DFT results

HgMoO4 (C2/c, No. 15), uniaxial strain ∥ [100]: +1.6%; PBEsol; computed lowest direct band-gap energy E_dir 2.321 eV
MgHgBe2Te4 (P3m1, No. 156); LDA; computed lowest direct band-gap energy E_dir 0.752 eV
TlHGeF6 (P1); DD-r2SCANH; computed lowest direct band-gap energy E_dir 9.046 eV
Ag2WS4 (I-42m, No. 121), uniaxial strain ∥ [100]: +2%; GLLB-SC; computed lowest direct band-gap energy E_dir 2.417 eV
GaAl3PAs3 (Amm2, No. 38), (001) plane strained biaxially by -1.5%; M05-2X; computed lowest direct band-gap energy E_dir 4.100 eV
In4AlGaN6 (Pm, No. 6), uniaxial strain ∥ [100]: -1%; LDA; computed lowest direct band-gap energy E_dir 0.288 eV
Ge7S3Se4 (R3m, No. 160); LDA; computed lowest direct band-gap energy E_dir 0.312 eV
Sc2InN3 (P-3m1, No. 164), uniaxial strain ∥ [0001]: -0.5%; GW (G0W0 from r2SCAN); computed lowest direct band-gap energy E_dir 3.340 eV
ordered CdS0.8Te0.2 (R3m, No. 160); HSE06; computed lowest direct band-gap energy E_dir 0.686 eV [experiment: CdS0.8Te0.2 (alloy, wurtzite, P63mc): optical gap 2.0 eV (film, direct allowed transition, optical transmission)]
MgCdSSe (P3m1); AM05; computed lowest direct band-gap energy E_dir 1.323 eV
antifluorite Na2O; HSE06; computed lowest direct band-gap energy E_dir 3.542 eV
YAl2ScO6 (P1, No. 1); HSE06; computed lowest direct band-gap energy E_dir 5.543 eV
Hg2Zn2Se3Te (Pm, No. 6); HSE06; computed lowest direct band-gap energy E_dir 0.749 eV
Cd4HgS3Te2 (R3m, No. 160), shear strain of +4.5% between the [11-20] and [1-100] directions; HISS; computed lowest direct band-gap energy E_dir 0.519 eV; total energy per atom referenced to zero strain 4.098 meV/atom; σ_shear 0.984 GPa
InGaPSb (Pmm2); HSE12; computed lowest direct band-gap energy E_dir 0.569 eV
PbGe13 (I-4m2); MVS; computed lowest direct band-gap energy E_dir 0.784 eV